{"formula": "3C-SiC", "sg": "F-43m", "case": "Bi on C's site, charge +1, no free-carrier scattering, 1e20 defects/cm³", "xc": "r²SCAN + T-matrix and Boltzmann transport", "remark": "this method missed its lab check on dopants that give free carriers", "mean inverse phonon lifetime at 2 THz from the defect mass difference alone [ns⁻¹]": 5.7, "mean inverse phonon lifetime at 3 THz from the defect mass difference alone [ns⁻¹]": 90, "mean inverse phonon lifetime at 4 THz from the defect mass difference alone [ns⁻¹]": 950, "mean inverse phonon lifetime at 6 THz from the defect mass difference alone [ns⁻¹]": 120, "mean inverse phonon lifetime at 8 THz from the defect mass difference alone [ns⁻¹]": 63, "mean inverse phonon lifetime at 12 THz from the defect mass difference alone [ns⁻¹]": 79}